Calculations on the reaction Ru(tmm)(CO)3 → Ru(tmm)(CO)2* + CO (Ru(tmm)(CO)3 = tricarbonyl(trimethylenemethane)ruthenium) at a full inhibitor layer of butylphosphonic acid (bound by BuPO3H2 + OH* → PC4H10O3* + H2O; 0.7 per nm²) on methylated amorphous SiO2 (a model of SiOCH), with 2.8 Si-CH3 and 1.4 OH per nm² (1.45 nm² cell) with r²SCAN+rVV10 (remark: not checked against measurements; one patch of a glass that a learned potential made; the slab may have a lower form) yield an ETS relative to the separated reactants of 1.30 eV, an activation energy from the adsorbed state of 1.90 eV, a ΔETS, inhibited minus uninhibited surface, each at its best site of 0.10 eV, a reaction energy with the products still adsorbed, referenced to the separated reactants of 1.22 eV and a net reaction energy with reactants and products at infinite separation of 1.39 eV.